formula & symmetry & theory & Δn at 315 nm (for hν < direct E_g) & refractive index n at 315 nm (below the direct band gap) \\
\hline
IO6RbTi & P312, trigonal & r2SCAN with independent particles and G0W0's gap, at 315 nm & 0.178 & 1.92 \\